Simulation summary

At the RPBE level, N solute occupying an interstice in the Σ3 (111)/[1-10] symmetric tilt GB of bcc Mo (GB doped with 1 N per 0.17 nm², tension along z (GB normal) at 0 K, ε_xx = ε_yy = 0, 30-site bicrystal, min. width 4.5 Å, inter-GB distance 14 Å, ε_zz referred to the undoped bicrystal length, σ_zz > 0 for tension) (remark: not fully relaxed) shows a normal stress at 19.5% elongation of 20.7 GPa and a normal stress at 21% elongation of 20.6 GPa.